With r2SCAN meta-GGA, we obtain for VAl3 in No. 139 (D0₂₂, [100] uniaxial-stress tension (transverse and shear stresses zero)) (remark: not checked against measurements; run without spin, though a magnetic state lies lower at the highest stress; approximate; only a few wavevectors were tested) an ideal strength (true stress, limited by phonon instability) of 21.4 GPa and a tensile ε_eng at instability onset of 13.6 %.